Formula & System & Method & Remark & Thermochemical threshold energy at 0 K [eV] \\
\hline
the gas-phase ion-pair formation e⁻ + SiH2(NH2) → SiH2⁺ + NH2⁻ + e⁻ & - & CCSD(T)//ωB97X-D3(BJ) & not checked against measurements & 11.79 \\
gas-phase DEA channel CF$_3$CHFCHF$_2$ + e⁻ → CF$_3$CHFCHF⁻ (rearranged) + F & parent molecule: 1,1,1,2,3,3-hexafluoropropane & r2SCAN-D4//ωB97X-D3(BJ) & not checked against measurements & 2.26 \\
gas-phase EI fragmentation WSF$_4$ + e⁻ → [WF$_4$]⁺ + S + 2e⁻ & - & ωB97M-V//ωB97X-D3(BJ) & not checked against measurements & 13.69 \\
gas-phase electron-impact dissociative ionization MoH$_2$Cl + e⁻ → Cl⁺ + MoH$_2$ + 2e⁻ & - & B2GP-PLYP-D3(BJ)//ωB97X-D3(BJ) & not checked against measurements & 16.86 \\
gas-phase dissociative ionization e⁻ + BF3(NHMe2) → BF3 + HNMe2⁺ + 2 e⁻ & - & r2SCAN-D4//ωB97X-D3(BJ) & not checked against measurements & 9.15 \\
GaCl(g) + e⁻ → Ga(g) + Cl⁻(g) & - & PBE0-D3(BJ)//ωB97X-D3(BJ) & not checked against measurements & 1.21 \\
gas-phase ion-pair formation e⁻ + NbO(OMe) → Nb(OMe)⁺ + O⁻ + e⁻ & - & r2SCAN-D4//ωB97X-D3(BJ) & not checked against measurements & 12.25 \\
the gas-phase dissociative electron attachment e⁻ + PtF4 → PtF3⁻ + F & - & ωB97M-V//ωB97X-D3(BJ) & not checked against measurements & -1.00 \\
gas-phase electron-impact dissociative ionization GeH$_2$Br + e⁻ → H⁺ + GeHBr + 2e⁻ & - & ωB97M-V//ωB97X-D3(BJ) & not checked against measurements & 15.31 \\
the gas-phase dissociative ionization e⁻ + RuI → Ru⁺ + I + 2 e⁻ & - & ωB97M-V//ωB97X-D3(BJ) & not checked against measurements; includes a large, rough spin-orbit shift; an atom's spin-orbit lowering may be too small & 9.60 \\
the gas-phase dissociative electron attachment e⁻ + CFCl2 → CFCl⁻ + Cl & - & r2SCAN-D4//ωB97X-D3(BJ) & not checked against measurements & 1.57 \\
gas-phase DEA channel C$_2$F$_5$CH$_2$OH + e⁻ → CF$_3$CF$_2$CHOH⁻ (rearranged) + H & parent molecule: 2,2,3,3,3-pentafluoro-1-propanol & PBE0-D3(BJ)//ωB97X-D3(BJ) & not checked against measurements & 0.31 \\
ion-pair production in the gas phase (e + BH$_2$(AsH$_3$) → AsH$_3$⁺ + BH$_2$⁻ + e) & - & r2SCAN-D4//ωB97X-D3(BJ) & not checked against measurements; a ground state's spin is unsure; the neutral has a lower form & 10.45 \\
gas-phase dissociative electron attachment e⁻ + BMe2(SMe) → BMe(SMe) + CH3⁻ & - & PBE0-D3(BJ)//ωB97X-D3(BJ) & not checked against measurements & 4.27 \\
gas-phase dissociative ionization e⁻ + InH2(OiPr) → InH(OiPr)⁺ + H + 2 e⁻ & - & r2SCAN-D4//ωB97X-D3(BJ) & not checked against measurements & 9.56 \\
the gas-phase dissociative electron attachment e⁻ + TeCl2 → TeCl⁻ + Cl & - & B2GP-PLYP-D3(BJ)//ωB97X-D3(BJ) & not checked against measurements & 0.20 \\
gas-phase EI fragmentation SiHBr$_3$ + e⁻ → [SiBr$_3$]⁺ + H + 2e⁻ & - & B2GP-PLYP-D3(BJ)//ωB97X-D3(BJ) & not checked against measurements & 11.19 \\
gas-phase ionizing electron–TeO$_2$Br$_2$ collision yielding Br + TeO$_2$Br⁺ + 2e with the ion in a rearranged structure & - & B2GP-PLYP-D3(BJ)//ωB97X-D3(BJ) & not checked against measurements & 11.24 \\
gas-phase EI fragmentation SiF$_2$BrI + e⁻ → [SiF$_2$I]⁺ + Br + 2e⁻ & - & ωB97M-V//ωB97X-D3(BJ) & not checked against measurements & 12.06 \\
gas-phase dissociative ionization e⁻ + MoCl(NMe2) → Mo(NMe2) + Cl⁺ + 2 e⁻ & - & B2GP-PLYP-D3(BJ)//ωB97X-D3(BJ) & not checked against measurements & 17.54 \\
the gas-phase dissociative ionization e⁻ + HO2 → OH⁺ + O + 2 e⁻ & parent molecule: hydroperoxyl radical & ωB97M-V//ωB97X-D3(BJ) & not checked against measurements & 15.85 \\
gas-phase ion-pair formation e⁻ + BEtCl → BCl⁻ + C2H5⁺ + e⁻ & - & PBE0-D3(BJ)//ωB97X-D3(BJ) & not checked against measurements & 10.90 \\
gas-phase dissociative electron attachment e⁻ + HNMe2 → NHMe + CH3⁻ & parent molecule: dimethylamine & ωB97M-V//ωB97X-D3(BJ) & not checked against measurements & 3.38 \\
gas-phase electron-impact dissociative ionization Ir(O)H + e⁻ → O⁺ + IrH + 2e⁻ & - & ωB97M-V//ωB97X-D3(BJ) & not checked against measurements & 18.27 \\
gas-phase electron-impact dissociative ionization VCl$_3$I + e⁻ → I⁺ + VCl$_3$ + 2e⁻ & - & ωB97M-V//ωB97X-D3(BJ) & not checked against measurements; unsure, as CCSD(T) disagrees; includes a large, rough spin-orbit shift & 11.68 \\
gas-phase dissociative electron attachment e⁻ + TiCpCl → TiCp⁻ + Cl & - & r2SCAN-D4//ωB97X-D3(BJ) & not checked against measurements; a ground state's spin is unsure; an electronic state is unsure & 5.14 \\
gas-phase dissociative electron attachment e⁻ + HfCl3(StBu) → HfCl3⁻ + StBu & - & r2SCAN-D4//ωB97X-D3(BJ) & not checked against measurements & 2.80 \\
gas-phase dissociative electron attachment e⁻ + TiF4(PMe3) → TiF3(PMe3) + F⁻ & - & B2GP-PLYP-D3(BJ)//ωB97X-D3(BJ) & not checked against measurements & 1.98 \\
gas-phase dissociative ionization e⁻ + SiH2(thf) → SiH2⁺ + THF + 2 e⁻ & thf: tetrahydrofuran & CCSD(T)//ωB97X-D3(BJ) & not checked against measurements & 10.03 \\
the gas-phase dissociative ionization e⁻ + Hdmamp → dmamp + H⁺ + 2 e⁻ & parent molecule: 1-dimethylamino-2-methyl-2-propanol, dmamp: 1-dimethylamino-2-methyl-2-propoxyl radical & r2SCAN-D4//ωB97X-D3(BJ) & - & 17.66 \\
electron-impact polar dissociation of AlCl gas to Cl⁻ + Al⁺ & - & ωB97M-V//ωB97X-D3(BJ) & not checked against measurements & 7.37 \\
the gas-phase dissociative ionization e⁻ + BMe(OH)2 → B(OH)2⁺ + CH3 + 2 e⁻ & - & PBE0-D3(BJ)//ωB97X-D3(BJ) & not checked against measurements & 11.22 \\